* SrGa4O7 (C2/c): MS1 (remark: doubtful: it includes the strain energy of another functional's geometry) heat of formation -2.19 eV/atom
* Y₃Sn₇ (Cmmm, orthorhombic): r2SCAN+rVV10 heat of formation -0.62 eV/atom
* ZrTa₂Al₄ (I4/mmm, tetragonal): HSE06 (remark: doubtful: it includes the strain energy of another functional's geometry) heat of formation -0.45 eV/atom
* Zr12In2BiSb (Fm-3): r2SCAN heat of formation -0.34 eV/atom
* BaMo₂O₆ (P3̄1m, trigonal): PBEsol heat of formation -2.30 eV/atom
* Au₂SbTe (R3̄m, rhombohedral): HSE06 (remark: doubtful: it includes the strain energy of another functional's geometry) heat of formation 0.01 eV/atom
* SrPt4P6 (C2/c): TPSS (remark: doubtful: it includes the strain energy of another functional's geometry) heat of formation -0.74 eV/atom
* TaPtSi (Pnma, orthorhombic): r2SCAN heat of formation -0.75 eV/atom
* La₂Pd₄InAl (P3̄m1, trigonal): MS1 (remark: doubtful: it includes the strain energy of another functional's geometry) heat of formation -0.87 eV/atom
* HfNb7Al2C6 (P3m1): PET-OMat-S (machine-learned potential) heat of formation -0.58 eV/atom
* Ag4Au4Sn (Imm2): r2SCAN heat of formation -0.04 eV/atom
* RhPt₃In (Cmcm, orthorhombic): r2SCAN heat of formation -0.29 eV/atom
* BaCuSi (P4/nmm, tetragonal): r2SCAN+SOC (remark: doubtful: it includes the strain energy of another functional's geometry) heat of formation -0.32 eV/atom
* Cd5OS4 (I-4m2): LDA (remark: doubtful: it includes the strain energy of another functional's geometry) heat of formation -0.72 eV/atom
* MnPd4Al5 (P4/mmm): SevenNet-0 (machine-learned potential) heat of formation -0.79 eV/atom
* Zr₄NbC₅ (R3̄m, rhombohedral): PBEsol heat of formation -0.88 eV/atom
* Cu₂ZnSiSe₂Te₂ (Fmm2, orthorhombic): LDA (remark: doubtful: it includes the strain energy of another functional's geometry) heat of formation -0.22 eV/atom
* SnTiS₂Te₂ (Imm2, orthorhombic): optPBE-vdW heat of formation -0.67 eV/atom
* Ti₅Mo₃Al₄N₄ (P3m1, trigonal): r2SCAN heat of formation -0.92 eV/atom
* Mg₂Cd₃Se₃Te₂ (R3m, rhombohedral): r2SCAN heat of formation -0.91 eV/atom
* Mn₃Ir₂Se₈ (C2/m, monoclinic): r2SCAN (remark: not the ground state) heat of formation -0.53 eV/atom
* LaPSe (Pnma, orthorhombic): PET-OMAD-S+D3(BJ) (machine-learned potential) heat of formation -1.45 eV/atom
* vanadium tetraphosphide (C2/c, monoclinic): r2SCAN+rVV10 (remark: doubtful: it includes the strain energy of another functional's geometry) heat of formation -0.42 eV/atom
* VPt₈ (I4/mmm, tetragonal): PBEsol heat of formation -0.29 eV/atom
* Zr₃Rh₂AuAl₃ (P6̄2m, hexagonal): PET-MAD-S 1.6 (machine-learned potential) heat of formation -0.84 eV/atom
* Mn₂Fe₄CoPd₅ (Pmm2, orthorhombic): HSE06 (remark: not the ground state; doubtful: it includes the strain energy of another functional's geometry) heat of formation -0.32 eV/atom
* Cs₄IrS₃O (P1, triclinic): PBEsol (remark: not the ground state) heat of formation -0.87 eV/atom
* Hf₃Zr₃P₂As₂ (Cm, monoclinic): r2SCAN heat of formation -1.01 eV/atom
* BaSn₂O₃ (Imma, orthorhombic): WC (remark: doubtful: it includes the strain energy of another functional's geometry) heat of formation -1.85 eV/atom
* SnZnHg₂S₄ (P4̄2m, tetragonal): N12 heat of formation -0.22 eV/atom
* WMoVSe6 (Cm): BEEF-vdW (remark: doubtful: it includes the strain energy of another functional's geometry) heat of formation -0.57 eV/atom
* Sr₆Te₂SeI₆ (C2/m, monoclinic): rMS-RPBEl (remark: doubtful: it includes the strain energy of another functional's geometry) heat of formation -1.80 eV/atom